Simulation summary

[r2SCAN+rVV10] PbSc2Se4 (Pnma): net magnetization = 0.0 μB per atom
[Boltzmann equation in PET-MAD, on a structure that the potential relaxed and DFT didn't] AgTa(BO3)2 (R-3), temperature: 300: κC/(κP + κC) at 300 K (phonon BTE, ML potential) = 6 %, MLIP-BTE ratio of four-phonon to total scattering for heat-conducting modes at T = 300 K = 16 %, MFP below which phonons contribute 50% of κ_lat at 300 K (ML potential, BTE) = 10.4 nm
[r2SCAN+rVV10 with independent particles and HSE06's gap, at long wavelengths] Ge2LiN3 (Imm2, no. 44): long-wavelength birefringence in the independent-particle approximation = 0.016, long-wavelength refractive index (IPA) = 2.15
[r2SCAN+rVV10, averaged at 300 K] α-ZrNI (Pmmn): avg. mh* = 0.45 m₀
[r2SCAN+D4] HTeO2F (P212121): decomposition energy (negative if stable) = 8 meV per atom
[linear response in r2SCAN] Al8Cu3Pb2Tl2 (I4/mmm, no. 139): electron-phonon coupling constant λ = 0.72
[r2SCAN+rVV10] Cl2Sn2Te (C2/m, no. 12): volume per atom = 30 Å³ per atom
[r2SCAN+rVV10] TiSnS2 (R-3m): solar absorptance of a flat surface = 42 %, localized surface plasmon resonance quality factor −ε1/ε2 at 633 nm = 0.52, reflectivity R(λ = 633 nm) = 54 %